BaBiRuO6 [P312]
functional: r²SCAN
formation energy: -1.57 eV per atom